{"compound": "tetragonal O3SrTi", "space_group": "#140", "system": "osmium on the titanium site (Os(Ti)), charge +3, spin 1/2, about C1 symmetry, nucleus: Os with 6 O at 1.82 to 1.89 Å, part of the defect and with the most spin", "method": "PBEsol on HSE06 geometries", "remark": "transition-metal guests' couplings missed their lab check; some of the distortion may be the host's own; the orbital term is left out, and may be large; the isotropic part lacks core polarization", "axial ¹⁸⁹Os hyperfine coupling b (A∥ = a + 2b) [MHz]": -68.0}
{"compound": "(001) SnF4", "system": "reaction SnH* + F* + H2(g) → SnH2* + HF(g) at a top Sn atom (originally bonded to 6 F), 1.65 nm² supercell", "method": "RPBE//r2SCAN+rVV10", "remark": "not checked against measurements; a state may be metastable", "reaction energy of the ligand's uptake [eV]": 0.12}
{"compound": "amorphous In-Ga-Zn oxide (In:Ga:Zn = 1:1:2)", "system": "O atom (bonded to 1 In, 1 Ga and 2 Zn; 2.92 Å from the defect) at an O vacancy holding one H (charge -1; as H on metal; the missing O was bonded to 1 In, 1 Ga and 1 Zn; nearest metals Ga at 1.7 Å, In at 2.2 Å, Zn at 2.4 Å, Zn at 3.1 Å and Zn at 3.2 Å)", "method": "DFT-r2SCAN", "remark": "such values missed their lab check; a learned potential made the glass; it may ionize in a larger cell; metals trap two of the electrons, and in HSE06 such forms are almost never as stable as charge +1; the sign means little, as η is near 1", "quadrupole coupling C_Q of ¹⁷O [MHz]": -3.37, "field-gradient asymmetry η": 0.92}
{"compound": "O interstitial in amorphous In-Ga-O (In:Ga = 2:1)", "system": "where the defect of charge 0 is a peroxide species, first O coordinated to Ga at 1.92 Å and In at 2.18 Å, second to In at 2.15 and 2.26 Å, EF at the bottom of the conduction band, with respect to 1/2 O2", "method": "DFT-HSE06", "remark": "a learned potential made the glass; not checked against measurements, and a related check on crystals missed; a single hole may be bound too weakly; one site in one model", "formation energy (charge -1) [eV]": 0.57}
{"compound": "silanol-terminated SiO2 (α-cristobalite, (101) face) with 4.9 single ≡Si–OH sites per nm²", "system": "O atom (in C4FeO4; bonded to C; O-C 1.14 Å; one of 2 alike) of the adsorbed product of the step Fe(CO)5 → Fe(CO)4* + CO, surface coverage 0.61 nm⁻²", "method": "PBEsol ΔSCF on r2SCAN+rVV10 geometries", "remark": "its lab check passed, but had no case like this; the product may have lower forms; less sure, as electrons probably drifted into a level that the hole pulls down", "core-level O 1s binding energy (from the vacuum level of the adsorbate-free surface, calibrated to one measured line) [eV]": 539.14, "core-level O 1s binding-energy shift (relative to the substrate's own line) [eV]": 1.20}
{"compound": "diamond (C)", "system": "substitutional lithium impurity (Li(C)), charge +1, spin 1, about C3v symmetry, nucleus: C with 4 C at 1.53 to 1.55 Å, 2.33 Å from the atom with the most spin, mean of 6 alike", "method": "DFT-HSE06", "remark": "may be spin-contaminated", "principal ¹³C hyperfine value (smallest in size) [MHz]": 12.0, "principal ¹³C hyperfine value (middle in size) [MHz]": 12.2, "principal ¹³C hyperfine value (largest in size) [MHz]": 21.2, "core-polarization part of the isotropic ¹³C hyperfine coupling [MHz]": -2.92}
{"compound": "isolated (0001)-oriented La2O3 film with 4 cation layers, taken from the hexagonal P-3m1 structure", "system": "indices based on a 3.9 × 3.9 × 6.1 Å unit cell, 2×2 supercell, coverage of 1 H2O per 53 Å² on each side", "method": "one-shot HSE06 on r2SCAN+rVV10 orbitals and geometries", "remark": "this method missed its lab check; it may have no barrier to the lower form; sensitive to the arrangement of H; only metastable; the k-mesh can miss a band edge", "ionisation energy (from the bulk band edge, mean of both faces) [eV]": 5.79}
{"compound": "dissociation of adsorbed SiH3CH3 into SiH2CH3* and H* on the Ni/Si-terminated (111) surface of NiSi at a Cp precoverage of 1.9 nm⁻²", "system": "supercell area of 1.54 nm²", "method": "rev-vdW-DF2", "remark": "this method missed its lab check on clean surfaces' barriers; any barrier to entering the layer is left out", "energy of the transition state relative to the gas-phase reactant [eV]": -0.14}
{"compound": "clean (110) surface of molybdenum", "system": "band of the C-H stretch of CH bonded to two C and Mo (the lower in wavenumber of 2 such; one mode per cell) at the reacting site after the step aniline → NHPh* + H* (aniline dissociates at a bond to H), 1.1 nm² surface cell", "method": "rev-vdW-DF2", "remark": "not checked against measurements; the product may have lower forms", "infrared intensity (per cell, field normal to the surface) [km/mol]": 0.0}
{"compound": "monoclinic ZrO2", "space_group": "P21/c", "system": "Nb on Zr's site next to interstitial O, charge 0, spin 1/2, about C1 symmetry, nucleus: O with 1 O at 2.03 Å and 3 Zr at 2.10 to 2.21 Å, 2.03 Å from the atom with the most spin", "method": "DFT-HSE06", "remark": "this charge is never the stable one", "net p spin on the atom (in its PAW sphere) [electrons]": 0.350}
{"compound": "Ni solute at the Σ9 (111)/(-1-15)[1-10] asymmetric tilt GB in fcc Cu", "system": "solute on the Cu site 3.4 Å away from the interface plane, boundary area of 1.00 nm² per solute atom", "method": "DFT-r2SCAN", "remark": "this method missed its lab check", "segregation energy from a substitutional site in bulk Cu (negative if bound) [eV]": 0.02}
{"compound": "dissociation step *RhCl(CO) → *RhCl + *CO on O/Rh(211) with 15.0 O atoms per nm² already on the surface", "system": "supercell area of 1.07 nm²", "method": "optB88-vdW//rev-vdW-DF2", "remark": "this method puts whole depositions too far uphill; the surface itself rearranges; the layer rearranges into a higher form than its reference, and a lower one may exist; an adsorbed state may be short-lived; the search may have missed a lower arrangement of the layer", "reaction energy (each species adsorbed separately) [eV]": 0.69}
{"compound": "all-amorphous Hf0.5Zr0.5O2-on-SiO2 stack", "system": "Hf atom (bonded to 1 H at 1.80 Å and 5 O at 2.04 to 2.27 Å; bonded to the added H; 1.0 Å into the amorphous Hf0.5Zr0.5O2 from the interface) at interstitial H (charge -1; 0.5 Å into the amorphous SiO2 from the interface) in a stack", "method": "r2SCAN ΔSCF on HSE06 geometries", "remark": "atoms' shifts narrowly missed their lab check; one small model of the interface; includes a wider rearrangement of the stack; the frozen core made Hf's shifts 21% too large in test molecules", "core-level Hf 4f binding-energy shift (relative to the same atom without the defect) [eV]": -0.30}
{"compound": "Si2N2O (amorphous)", "system": "reaction Si-N + HCl → Si-Cl + H-N of one molecule with one Si-N bond, at one 1.72 Å bond picked for a low transition state, with the attacked Si bonded to 1 O and 3 N, and the leaving N to 3 Si at angles of 87° and 122° to the bond, at the transition state", "method": "r2SCAN+rVV10", "remark": "a learned potential made the glass; the highest of 2 saddles; the attacked bond doesn't fully break", "imaginary wavenumber with the rest of the glass held still [cm-1]": 614, "distance from the attacked Si to the leaving N [Å]": 1.76, "distance from the attacked Si to the molecule's Cl [Å]": 3.20, "distance from the molecule's Cl to the transferred H [Å]": 1.53, "distance from the leaving N to the transferred H [Å]": 1.35}
{"compound": "splitting of chemisorbed HCl into chlorine and hydrogen adatoms on Ru(0001) pre-covered by chlorine at 6.9 atoms/nm²", "system": "supercell area of 1.02 nm²", "method": "rev-vdW-DF2", "remark": "the saddle is mainly another motion than the bond's breaking", "Cl-H distance in the transition state (breaking bond) [Å]": 1.37, "magnitude of the transition state's imaginary frequency (rigid slab) [cm-1]": 308, "net Bader charge on the adsorbate in the transition state [e]": -0.02, "zero-point correction to the forward barrier [eV]": -0.07}
{"compound": "amorphous multicomponent oxide with In, Ga and Zn cations in a mole ratio of 3:1:1", "system": "O atom (bonded to 1 In and 3 Zn; 3.74 Å from the defect) at interstitial H (charge -1; as a hydroxyl; nearest metals In at 2.3 Å, Zn at 2.3 Å, Zn at 2.6 Å, In at 2.7 Å and In at 2.8 Å)", "method": "DFT-r2SCAN", "remark": "such values missed their lab check; a learned potential made the glass; it may ionize in a larger cell; metals trap two of the electrons, and in HSE06 such forms are almost never as stable as charge +1", "quadrupole coupling C_Q of ¹⁷O [MHz]": 1.62, "field-gradient asymmetry η": 0.43}